Within transition-state theory on PBEsol with r²SCAN+rVV10's prefactor, a single Re adatom at a B step (with a triangular microfacet) of Re(0001) (remark: the same calculation in r2SCAN+rVV10 missed its lab check on barriers) is found to have a hopping rate per path along the step edge, at its foot, at 25 °C of 120 s⁻¹, a hopping rate per path along the step edge, at its foot, at 100 °C of 13000 s⁻¹, a hopping rate per path along the step edge, at its foot, at 250 °C of 2.7e+06 s⁻¹ and a hopping rate per path along the step edge, at its foot, at 400 °C of 5.2e+07 s⁻¹.